r²SCAN+rVV10 gives CsCl-type InLa [Pm-3m, no. 221] a G of 23 GPa and a tensile modulus of 60 GPa. HSE06 gives Ag2CdGeS4 [Pmn21, no. 31] a theoretical minimum direct band gap of 1.76 eV. In experiments on Ag2CdGeS4 (orthorhombic, Pna2_1, Pna21), the band gap is 2.32 eV. r2SCAN predicts that the (103) surface of LiYBi2 [P4/nmm] has a work function φ of 4.12 eV. AMSET without the carriers' screening of phonons (r²SCAN's bands fitted to HSE06's, with spin-orbit coupling) gives Cd2ZnSe3 (cadmium zinc selenide) [Imm2, no. 44] a μ_h (AMSET, 900 K) of 8 cm²/(V s), a (S²σ)_max for hole doping (AMSET, T = 900 K) of 13.2 μW/(cm K²), an AMSET-predicted Seebeck coefficient α at n_h = 10¹⁹ cm⁻³ and T = 900 K of 473 μV K⁻¹, a peak p-type ZT at 900 K with an assumed lattice thermal conductivity of 0.68, an AMSET-calculated p-type mobility at 900 K along the axis with the second-highest mobility of 7 cm²/(V s) and an intrinsic hole–polar-phonon scattering rate at 900 K of 259.9 per ps. rev-vdW-DF2 gives Br2F3LiMoO [P-1, no. 2] a ΔE_f of -1.99 eV atom⁻¹. AMSET without the carriers' screening of phonons (r²SCAN's bands fitted to HSE06's, with spin-orbit coupling) gives CsGaP2 (cesium gallium phosphide) [P212121, no. 19] a Fröhlich scattering fraction for holes in the impurity-free crystal at 900 K of 86 %, an AMSET peak σS² along the most favorable axis divided by σS² along the least favorable axis at equal p-type doping and 900 K of 11.7, a maximum p-type power factor along the best axis at 900 K from AMSET of 16.0 μW/(cm K²), an AMSET electrical conductivity at 900 K for a hole concentration of 10¹⁹ cm⁻³ of 2 S/cm and a μ_h (p = 10¹⁹ cm⁻³, 900 K, AMSET) of 1 cm²/(V s). r2SCAN predicts that the (010) surface of NaCdSb [Pbca] has a surface energy per unit area of 0.43 J/m^2. r2SCAN predicts that the (110) face of cubic perovskite potassium bismuthate [Pm-3m, no. 221] has a surface energy per unit area of 0.92 J/m^2.